First-principles data

Formula & Case & Method & Remark & ⁷¹Ga quadrupolar coupling constant C_Q [MHz] \\
\hline
InGaZnO4 (amorphous, low density, 4.75 g/cm³) & Ga atom (bonded to 4 O; 3.94 Å from the defect) at an O vacancy holding one H (charge +1; as H on metal; the missing O was bonded to 1 Ga and 2 Zn; nearest metals Ga at 1.8 Å, Zn at 2.1 Å, Zn at 2.8 Å, In at 3.1 Å and Ga at 3.7 Å) & LAK on r²SCAN geometries & such values missed their lab check; a learned potential made the glass; the sign means little, as η is near 1 & 10.5 \\